[MACE-MPA-0 (machine-learned potential)] ordered CdS₀.₂Se₀.₈ in I4/mmm, tetragonal: elastic constant C44 = 24.65 GPa, Poisson's ratio from the Hill-averaged bulk and shear moduli = 0.300, longitudinal sound velocity vl (polycrystalline) = 3.800 km s⁻¹, transverse elastic wave velocity in the polycrystal = 2.029 km s⁻¹, elastic Debye temperature θD = 236.8 K
[PET-MAD-S 1.6+D3(BJ) (machine-learned potential)] ordered Hf₀.₅Zr₀.₅RhP in R3m, rhombohedral: elastic constant C44 = 49.87 GPa, Poisson's ratio from the Hill-averaged bulk and shear moduli = 0.335, longitudinal sound velocity vl (polycrystalline) = 5.060 km s⁻¹, transverse elastic wave velocity in the polycrystal = 2.520 km s⁻¹, elastic Debye temperature θD = 323.6 K
[Stillinger-Weber (force field)] Cd4Zn3S6Se in R3m: elastic constant C44 = 33.34 GPa, Poisson's ratio from the Hill-averaged bulk and shear moduli = 0.281, longitudinal sound velocity vl (polycrystalline) = 5.119 km s⁻¹, transverse elastic wave velocity in the polycrystal = 2.824 km s⁻¹, elastic Debye temperature θD = 329.9 K
[PET-MAD-S 1.6 (machine-learned potential)] Cd1 Cs1 P1 in P4/nmm, tetragonal: elastic constant C44 = 15.46 GPa, Poisson's ratio from the Hill-averaged bulk and shear moduli = 0.218, longitudinal sound velocity vl (polycrystalline) = 2.970 km s⁻¹, transverse elastic wave velocity in the polycrystal = 1.784 km s⁻¹, elastic Debye temperature θD = 189.6 K
[PET-OMAD-S (machine-learned potential)] Nb2 Pd1 Zr2 in I4/mmm, tetragonal: elastic constant C44 = 43.87 GPa, Poisson's ratio from the Hill-averaged bulk and shear moduli = 0.357, longitudinal sound velocity vl (polycrystalline) = 4.677 km s⁻¹, transverse elastic wave velocity in the polycrystal = 2.206 km s⁻¹, elastic Debye temperature θD = 279.4 K
[SevenNet-0 (machine-learned potential)] Ca2CoZnO2Se2 in P3m1 (remark: not the ground state): elastic constant C44 = 24.20 GPa, Poisson's ratio from the Hill-averaged bulk and shear moduli = 0.329, longitudinal sound velocity vl (polycrystalline) = 4.770 km s⁻¹, transverse elastic wave velocity in the polycrystal = 2.408 km s⁻¹, elastic Debye temperature θD = 299.9 K
[PET-OMAD-S (machine-learned potential)] ordered AlAs₀.₂₅Sb₀.₇₅ in P3m1, trigonal: elastic constant C44 = 24.89 GPa, Poisson's ratio from the Hill-averaged bulk and shear moduli = 0.272, Vickers hardness (empirical model) = 4.404 GPa, longitudinal sound velocity vl (polycrystalline) = 4.744 km s⁻¹, transverse elastic wave velocity in the polycrystal = 2.655 km s⁻¹, elastic Debye temperature θD = 291.5 K
[MACE-MPA-0+D3(BJ) (machine-learned potential)] NaAlHf2O6 in R3: elastic constant C44 = 84.98 GPa, max. Γ phonon freq. (computed cell) = 790.3 cm^-1, Poisson's ratio from the Hill-averaged bulk and shear moduli = 0.265, longitudinal sound velocity vl (polycrystalline) = 6.113 km s⁻¹, transverse elastic wave velocity in the polycrystal = 3.457 km s⁻¹, elastic Debye temperature θD = 507.4 K